DFT results

## Al(CH₃)I* → Al(CH₃)* + I* on the Al-terminated Al₃Ta(110) surface
rev-vdW-DF2 results
remark: this method missed its lab check; the saddle has no imaginary mode on a rigid slab; the top lies below the separated reactants or products
activation barrier relative to the adsorbed reactant: 0.30 eV